compound; space group; theory; result
TlReO4; I41/a; r2SCAN+rVV10; calculated band gap 3.08 eV
RbBa2Br5; I4/mcm; r2SCAN+rVV10; "density 4.50 g/cm³; cohesive energy 3.97 eV/atom"
rhombohedral RuNaF₆; R3̄, rhombohedral; r2SCAN; magnetic moment 0.00 μB/atom
Na3CoFeO4; C2; r2SCAN; "largest atomic moment 3.51 μB; magnetisation 0.00 T; lead of parallel spins over the best other order -118.2 meV per magnetic atom"
rhombohedral CoAgS₂; R3m, rhombohedral; r2SCAN+rVV10; calculated band gap 0.73 eV
LiGd2MnO6; P21/c; PBE; "largest atomic moment 6.79 μB; magnetisation 1.68 T; size of the spin polarisation at Fermi level 100 %; lead of parallel spins over the best other order 8 meV per magnetic atom"
monoclinic TaKS₃; P2₁, monoclinic; r2SCAN+rVV10; calculated band gap 0.38 eV
Au2WSe4; I-42m; HSE06+D3; calculated band gap 0.78 eV